First-principles data

According to LDA, Sc-doped wurtzite AlN (50% of cations replaced), dopants in full columns along [0001] (σ = 0, Al24Sc24N48 supercell) has an a-axis lattice parameter of 3.409 angstrom and a c-axis lattice parameter of 4.534 angstrom. At the ωB97M-V//ωB97X-D3(BJ) level, the gas-phase oxidative addition Pt(CH2CHCH2)2 + Si2H6 → Pt(CH2CHCH2)2(SiH3)2 (remark: this method missed its lab check on transition metals' reaction enthalpies) shows a heat of reaction ΔH at 298 K of -78.4 kJ mol⁻¹, a ΔGr at 1 bar and 100 °C of -16.9 kJ mol⁻¹, a ΔGr at 1 bar and 200 °C of -0.1 kJ mol⁻¹, a ΔGr at 1 bar and 300 °C of 16.7 kJ mol⁻¹ and a ΔGr at 1 bar and 400 °C of 33.4 kJ mol⁻¹. According to LDA, wurtzite GaN with Yb on 4.17% of the cation sites (stress-free, one quasi-random Ga46Yb2N48 cell, uniform polarization reversal through the layered hexagonal structure) (remark: the same calculation in r2SCAN+rVV10 missed its lab check; real films switch at far lower fields) has an intrinsic coercive field for forward switching, from the steepest slope of the energy path of 39.1 MV/cm and a theoretical intrinsic coercivity from the steepest slope of the polarization-reversal path, backward of 39.1 MV/cm. According to transition-state theory on rev-vdW-DF2//r2SCAN+rVV10, the reaction O-H* + Ru(EtCp)(dmpd) → O-Ru(EtCp)* + Hdmpd (Ru(EtCp)(dmpd) = (2,4-dimethylpentadienyl)(ethylcyclopentadienyl)ruthenium) at a full inhibitor layer of acetic acid (bound by AcOH + OH* → C2H3O2* + H2O; 3.4 per nm²), less one molecule per cell, on amorphous SiO2 with 4.1 OH/nm² (10 Pa gas pressure, 1.45 nm² cell) (remark: not checked against measurements; one patch of a glass that a learned potential made; the slab has a lower form; with estimated vibrations) has an activation energy of the reaction from the adsorbed state, from the local Arrhenius slope at 250 °C of 1.39 eV, a log10 of the forward rate constant from the adsorbed state (s⁻¹) at 250 °C of 0.2, a log10 of the rate constant of the reverse reaction in s⁻¹ at 250 °C of 4.2, an Arrhenius activation energy for desorption of the gaseous product at 250 °C of 1.20 eV, a log10 of the rate coefficient for desorption of the gaseous product in s⁻¹ at 250 °C of 8.1 and a log10 of the reaction probability per impingement at T = 250 °C of -13.0. At the harmonic transition-state theory on RPBE//rev-vdW-DF2 level, BHCl(ads) → BH(ads) + Cl(ads) on the Rh(211) surface shows a lg(k_fwd/s⁻¹) at 200 °C of 10.3, a lg(k_fwd/s⁻¹) at 300 °C of 10.7, a lg(k_fwd/s⁻¹) at 400 °C of 11.0 and a log10 of the reverse reaction rate per site in s⁻¹ at unit coverages and 300 °C of 2.9. According to PBEsol (partly with r2SCAN force constants) + T-matrix and Boltzmann transport, a lead-for-aluminum substitution in corundum (Al2O3) (BTE-RTA, T = 300 K, q = +1, n_def = 1e20 cm⁻³, carrier-phonon scattering not included) (remark: the same calculation in r2SCAN missed its lab check on dopants that give free carriers; the defect's scattering is probably a little low; may not be converged in the phonon mesh) has a cut-off frequency below which phonon modes account for 50% of the lattice heat conduction of 5.5 THz and a cutoff phonon mean free path for 50% accumulation of κ_lat of 24 nm. At the rev-vdW-DF2//r2SCAN+rVV10 level, the reaction N-H* + Si2Cl6 → N-SiCl3* + SiHCl3 on amorphous Si3N4 with 4.3 NH2 and 4.3 NH per 100 Å² of surface (1.16 nm² supercell) (remark: r2SCAN+rVV10 missed its lab check on barriers; a higher saddle may lie on the way; its edge-sharing tetrahedra may be unusually reactive; one patch of a glass that a learned potential made; the slab has a lower form) shows a saddle-point energy relative to the isolated reactants of -0.43 eV. According to r2SCAN on r2SCAN+rVV10 geometries, a C atom (bonded to 2 H and 2 C; one of 2 alike) of intact adsorbed tricarbonyl(1,3-cyclohexadiene)ruthenium on clean RuAl(110) (adsorbed at a surface density of 1.00 × 10¹⁴ per cm²) (remark: a charge-transfer final state, so the main line may lie higher) has a QTAIM charge of C in the presence of the core hole, including the hole's charge of -1.09 e and a Bader electrons gained by the adsorbate upon core-hole creation (overestimates the charge transfer) of 0.78. According to r²SCAN, H at a vacancy trap on the Ti sublattice of orthorhombic TiSi (Pnma) (H coordinated by 3 Ti and 4 Si) (remark: not checked against measurements) has an interstitial H–vacancy binding energy without zero-point correction (positive = attractive) of 0.27 eV and an interstitial H–vacancy binding energy including zero-point energy (positive = attractive) of 0.29 eV. According to B2GP-PLYP-D3(BJ)//ωB97X-D3(BJ), the gas-phase dissociative ionization e⁻ + As(OEt)2 → As(OEt) + OEt⁺ (rearranged) + 2 e⁻ (remark: not checked against measurements) has a 0 K thermochemical threshold energy of 9.31 eV. At the optB88-vdW//rev-vdW-DF2 level, AlH3Cl(ads) → AlH3(ads) + Cl(ads) on NiAl(110) with mixed Al/Ni termination (remark: this method puts whole depositions too far uphill) shows a ΔrE for separately adsorbed species of 0.55 eV. At the r2SCAN-D4//ωB97X-D3(BJ) level, the gas-phase reaction SiCl(CH3)3 + cyclo[CH2SiH2CH2SiH2] → Si(CH3)3(CH2SiH2CH2SiH2Cl) (second reactant: a molecular model of a carbosilane ring of two Si; surface modeled: a low-k organosilicate) (remark: not checked against measurements; another of the model's groups binds in the highest saddle, which may lie too low) shows a Δ‡H at 298 K (singlet PES, referenced to separated reactants) of 196.2 kJ mol⁻¹. At the r²SCAN level, an O atom (bonded to 3 In and 1 Zn; 2.77 Å from the defect) at interstitial H (charge +1; as a hydroxyl; nearest metals In at 2.6 Å, In at 2.6 Å, In at 2.8 Å, Ga at 3.3 Å and In at 3.3 Å) in am-InGaZnO4 (remark: such values missed their lab check; a learned potential made the glass) shows a ¹⁷O quadrupole coupling constant (C_Q) of 2.50 MHz and a quadrupolar asymmetry of 0.58. According to RPBE, Ta(110) with adsorbed Si2H6 and no other surface species or termination layer (coverage 0.81 per nm², reacted: split into Si2H2 (on Ta) and 4 × H (on Ta), 4 Si-H bonds opened) (remark: the same calculation in r2SCAN+rVV10 missed its lab check) has a reactive adsorption energy E_ads vs. gas-phase adsorbate (more negative = stronger binding) of -5.69 eV. According to HSE, a nitrogen-for-oxygen substitution in rutile SnO2 (charge 0, spin 1/2, about C2v symmetry, nucleus: O with 3 Sn at 2.06 to 2.07 Å, 2.93 Å from the atom with the most spin, mean of 4 alike, the lower in isotropic coupling's size of 2 such) has a ¹⁷O A-tensor eigenvalue of smallest magnitude of 1.24 MHz, a ¹⁷O principal hyperfine coupling constant (middle by magnitude) of 1.57 MHz, a ¹⁷O HFC principal value Aii (greatest in magnitude) of -3.24 MHz and a core-polarisation term of the isotropic ¹⁷O HFCC of 0.86 MHz. According to CCSD(T)//ωB97X-D3(BJ), the electron-attachment-induced cleavage of vapor-phase CoF2(OH) into neutral CoF(OH) and the atomic fluorine anion (remark: not checked against measurements) has a 0 K thermochemical threshold energy of 0.00 eV. At the ωB97X-D3(BJ) level, the gas-phase ligand-exchange reaction TaF5 + SiH3N(CH3)2 → Ta(N(CH3)2)F4 + SiH3F shows a Ta–F bond distance (reacting bond, first reactant) of 1.85 angstrom, a MBO of the reacting Ta–F bond in reactant 1 of 1.07, a q_Hirshfeld(Ta) in the first reactant of 1.04 e, a Si–N interatomic distance for the bond undergoing reaction in the second reactant of 1.72 angstrom, a MBO of the reacting Si–N bond in reactant 2 of 1.11 and a Hirshfeld charge on Si in the second reactant of 0.34 e. According to r2SCAN + defect scattering theory, a manganese-for-copper substitution in tetragonal Al2Cu (I4/mcm) (remark: not checked against measurements; it's magnetic in only some functionals) has a direction-averaged residual resistivity per atomic percent in the dilute limit of 7.38 μΩ cm per at.%, a dilute-limit defect resistivity per at.% for current along a of 7.45 μΩ cm per at.% and a c-axis residual resistivity per atomic percent in the dilute limit of 7.26 μΩ cm per at.%. At the RPBE on rev-vdW-DF2 geometries level, single Pd atom on freestanding 1H-TaS2 monolayer with one S vacancy in the top S layer (remark: not checked against measurements) shows a ΔE‡ for downward passage through the sheet, relative to the landing site on the upper face of 2.50 eV and a permeation barrier through the sheet from the lower side, relative to the adsorption site where the atom lands of 2.27 eV. According to rev-vdW-DF2, a 3-atom W cluster on bare GaN(10-10) (unreacted with the surface) (remark: the same calculation in r2SCAN+rVV10 missed its lab check) has an energy of the heaped or upright form less the flat-lying form of 1.00 eV. At the scalar-relativistic CCSD(T) level, a free pair of neutral fluorine and nickel atoms (lowest electronic state obtained, classical binary collision, repulsive part of the potential only, energy in the centre-of-mass frame) (remark: not checked against measurements) shows a MTCS at 100 eV of 2.25 Å², a MTCS at 300 eV of 1.29 Å², a MTCS at 1000 eV of 0.632 Å² and a MTCS at 3000 eV of 0.290 Å². At the HSE level, interstitial H near the interface of HfO2 on Si(001) (0.9 Å into the Si from interface 1, the upper (001) face of Si against HfO2, bonded to 1 O at charge +1, bonded to 1 Si at charge -1) (remark: one site in one model; one charge is only metastable; this method missed its lab check; includes rebonding) shows a ΔQ (0/-1) of 10.5 amu^½ Å. At the rev-vdW-DF2 level, the I_Si defect 3.0 Å beneath the Co/Si-terminated (100) surface of CoSi (remark: this method missed its lab check on pure metals; the clean slab may be magnetic) shows a substitution energy of I for Si (I referenced to gas-phase HI minus ½ H2, Si to solid Si) of 4.79 eV. According to harmonic transition-state theory on r2SCAN+rVV10//rev-vdW-DF2, the surface reaction CH3OH(ad) → CH2OH(ad) + H(ad) on ethylbenzene-modified Ru(10-15) (1.8 molecules nm⁻²) (1.69 nm² cell, PhEt: ethylbenzene) (remark: the same calculation in rev-vdW-DF2 missed its lab check on clean surfaces' barriers) has a lg(k_fwd/s⁻¹) at 200 °C of 8.5, a lg(k_fwd/s⁻¹) at 300 °C of 9.1, a lg(k_fwd/s⁻¹) at 400 °C of 9.6 and a log10 of the reverse reaction rate per site in s⁻¹ at unit coverages and 300 °C of 4.8. At the CCSD(T)//ωB97X-D3(BJ) level, the gas-phase dissociative ionization e⁻ + V(NEtMe) → V⁺ + NEtMe + 2 e⁻ (remark: not checked against measurements) shows a 0 K thermochemical threshold energy of 9.84 eV. At the scalar-relativistic MP2 level, an isolated pair of neutral Y and Sn atoms (lowest electronic state found, relative to the separate atoms) (remark: not checked against measurements) shows a two-body interaction energy at 0.4 Å separation of 5426.6 eV, a two-body interaction energy at 0.45 Å separation of 3851.4 eV, a two-body interaction energy at 0.5 Å separation of 2831.7 eV, a two-body interaction energy at 0.6 Å separation of 1638.4 eV, a two-body interaction energy at 0.7 Å separation of 981.0 eV and a two-body interaction energy at 0.8 Å separation of 587.3 eV. According to harmonic transition-state theory on r2SCAN+rVV10//rev-vdW-DF2, CH3CH(CH2)CH3 ligand transfer from adsorbed Ti(CH3CH(CH2)CH3)F3 to the Al-terminated γ-TiAl(110) surface to leave adsorbed TiF3 (remark: the same calculation in rev-vdW-DF2 missed its lab check on barriers; the slab's lower magnetic state isn't used) has a lg(k_fwd/s⁻¹) at 200 °C of 2.2, a lg(k_fwd/s⁻¹) at 300 °C of 4.3 and a lg(k_fwd/s⁻¹) at 400 °C of 5.7. According to HSE06 (partly with r2SCAN force constants) + T-matrix and Boltzmann transport, B on P's site in zinc-blende InP (F-43m) (charge -2, no free-carrier scattering) (remark: the same calculation in r2SCAN missed its lab check on dopants that give free carriers; the defect's scattering is probably a little low) has a κ_lat(300 K) at a defect concentration of 1×10¹⁷ cm⁻³ of 71.6 W m-1 K-1, a phonon thermal conductivity at 300 K and a defect density of 1 × 10¹⁸ cm⁻³ of 71.0 W m-1 K-1, a lattice thermal conductivity (LTC) with 1 × 10^19 defects/cm^3 at T = 300 K of 65.6 W m-1 K-1, a phononic thermal conductivity at 300 K with 1 × 10²⁰ defects per cubic centimeter of 44.0 W m-1 K-1 and a 300 K lattice thermal conductivity at a defect density of 1E21 cm-3 of 22.2 W m-1 K-1. At the r²SCAN level, a Zn atom (neighbours O at 1.88, 1.99, 2.04 and 2.13 Å; nearest metal Zn at 2.75 Å; 5.11 Å from the defect) at an O vacancy (charge +1; the missing O was bonded to 2 Ga and 1 Zn; nearest metals Zn at 1.9 Å, Ga at 2.1 Å, Ga at 2.3 Å, Ga at 3.2 Å and Zn at 3.2 Å) in amorphous ternary oxide containing gallium and zinc in a mole ratio of 1 to 1 (remark: not checked against measurements; a learned potential made the glass; it may ionize in a larger cell; the isotropic part lacks core polarization; this form is never the stable one in HSE06) shows an isotropic ⁶⁷Zn hyperfine coupling constant of 25.3 MHz, a smallest-magnitude ⁶⁷Zn A-tensor principal component of 24.4 MHz, an intermediate-magnitude principal component of the zinc-67 hyperfine interaction of 25.2 MHz and a zinc-67 principal hyperfine parameter A of largest magnitude of 26.4 MHz. According to binary-encounter-Bethe (BEB) theory on Hartree-Fock orbitals with an ωB97M-V threshold, gaseous IrMeCl3 (name: trichloro(methyl)iridium) (remark: not checked against measurements; Hartree-Fock's electronic state may differ from DFT's) has an electron-impact ionisation rate coefficient for Maxwellian electrons at kT = 2 eV of 2.5e-16 m³/s, an electron-impact ionisation rate coefficient for Maxwellian electrons at kT = 3 eV of 2.5e-15 m³/s, an electron-impact ionisation rate coefficient for Maxwellian electrons at kT = 5 eV of 1.9e-14 m³/s and an electron-impact ionisation rate coefficient for Maxwellian electrons at kT = 10 eV of 1.1e-13 m³/s. According to optB88-vdW//r2SCAN+rVV10, the reaction Mo(cht)(CO)3 → Mo(cht)(CO)2* + CO* (Mo(cht)(CO)3 = tricarbonyl(cycloheptatriene)molybdenum) at a full inhibitor layer of acetic acid (bound by AcOH → C2H3O2* + ½ H2; 5.6 per nm²), less one molecule per cell, on clean TiN(100) (1.78 nm² supercell) (remark: not checked against measurements) has a reaction energy with the products still adsorbed, referenced to the separated reactants of -0.30 eV. According to r2SCAN+rVV10, t-phase ZrO2 (space group P42/nmc) with 6.25 cation% Ca and 6.25 cation% W (σ = 0, single SQS configuration, Zr28Ca2W2O64) (remark: not checked against measurements) has a shortest cell edge in the pseudocubic setting of 5.094 angstrom, an intermediate pseudocubic lattice parameter of 5.105 angstrom and a maximum pseudocubic lattice parameter of 5.230 angstrom.